Task: estimate the r²SCAN result for MgBi2O6 (space group C2/m, monoclinic).
Answer: formation energy per atom -1.20 eV atom⁻¹

Task: estimate the PET-MAD-S 1.6 (machine-learned potential) result for ordered Mg0.4Cd0.4Zn0.2Te (space group Imm2, orthorhombic).
Answer: formation energy per atom -0.78 eV atom⁻¹